Computed values

* hydroxylated α-cristobalite SiO2(101) (single silanols, 4.9 OH/nm²), C atom (bonded to 3 H and O; one of 4 alike) of intact adsorbed Sn(OMe)4, 0.61 nm⁻² coverage: HSE06 ΔSCF on r²SCAN+rVV10 geometries (remark: not checked against measurements) core-level C 1s binding-energy shift (relative to C bonded to 3 H and O in gaseous Sn(OMe)4) -0.54 eV